HISS gives In on As's site near the interface of HfO2 on In-terminated InAs(001) (5.0 Å into the InAs from interface 2, the lower cation-terminated (001) face of InAs against HfO2, at a site bonded to 4 In) (remark: one site in one model; shallow levels aren't counted; includes a wider rearrangement of the stack; its depth differs with its charge) a stable charge state at the VBM of InAs of 4 e and an equilibrium charge state with E_F at the conduction band edge of InAs of -1 e.

TASK predicts that the arsenic vacancy (V_As) close to the interface of indium-terminated InAs(001) with Al₂O₃ (site 5.1 Å inside InAs from interface 1, where the upper (001) face of InAs, terminated by cations, meets Al₂O₃, with 4 In nearest neighbours) (remark: one site in one model; shallow levels aren't counted) has a stable charge state at the VBM of InAs of 1 e and an equilibrium charge state with E_F at the conduction band edge of InAs of -1 e.